Computed values

Compound & Case & Method & Remark & Result & lab value \\
\hline
crystalline Nb$_{3}$YN$_{4}$/a-HfSiO$_{4}$ interface, interfacial oxygen 2 nm⁻² & - & DFT (r2SCAN) & a learned potential made the glass; this method failed its lab check & effective work function 4.497 eV & - \\
SrTiO$_{3}$(100) (Pm$\bar{3}$m)/GaAs(100) (F$\bar{4}$3m) junction, lattice match 2 & - & hybrid DFT (HSE06) & this method missed its lab check & valence offset (film less substrate) -2.59 eV; conduction offset (film less substrate) -0.61 eV & the interface of GaAs with SrTiO3: valence band offset 2.5 eV (GaAs's edge is the higher, film, (001) face, 298 K, epitaxial SrTiO3 on p-GaAs(001) with Ti prelayer, XPS), conduction band offset 0.6 eV (in size, MBE film, XPS) \\
V$_{3}$Pd/InGaAs$_{2}$(001) metal-semiconductor junction & - & DFT (r2SCAN) & - & interface energy 0.43 J/m² & - \\
La$_{2}$SiO$_{5}$(100) (P2$_{1}$/c)/Ni(110) (Fm$\bar{3}$m) stack & - & r2SCAN+rVV10 & this method missed its lab check & static permittivity of the film along the normal 13.3 & - \\
LaLuO$_{3}$(001) (Pnma)/Ni(110) (Fm$\bar{3}$m) stack & - & r2SCAN+rVV10 & this method missed its lab check & static permittivity of the film's bulk crystal along the normal 27.9; electronic permittivity of the film's bulk crystal along the normal 4.51 & - \\
Nb$_{3}$B$_{2}$(100) (P4/mbm)/ZnSnSb$_{2}$(100) (I$\bar{4}$2d) stack & - & r2SCAN+rVV10 & - & shortest distance across 2.13 Å; interface dipole -1.06 eV & - \\
Cu as an interstitial at the interface of SiO2 on Si(001), graded model & 0.84×10¹⁴ per cm² & DFT (r2SCAN) & includes band bending; an idealized interface; this method failed its lab check & potential step from the dopant (rise of SiO2's bands against Si's) -0.23 eV & - \\
LaScO$_{3}$/KTa$_{0.75}$Nb$_{0.25}$O$_{3}$, coherently strained to (001)-oriented LaScO$_{3}$ & - & a dielectric-dependent hybrid+SOC & this method failed a lab check: barrier for electrons & electron barrier from the first layer into the second -2.692 eV & - \\